low-density non-crystalline InGaZnO₄ (mass density 5.53 g/cm³), Zn atom (with a share of the trapped electrons; neighbours O at 1.84, 2.06 and 2.11 Å; nearest metal In at 2.43 Å; 3.86 Å from the defect) at an O vacancy holding one H (charge -1; as H on metal; the missing O was bonded to 3 In and 1 Ga; nearest metals Ga at 1.9 Å, In at 2.6 Å, In at 2.7 Å, In at 3.1 Å and Ga at 3.2 Å) | r2SCAN (remark: such values missed their lab check; a learned potential made the glass; metals trap two of the electrons, and in HSE06 such forms are almost never as stable as charge +1; includes a lasting rearrangement of the glass) | electric quadrupole interaction constant C_Q(⁶⁷Zn) -30.6 MHz | η (EFG) 0.39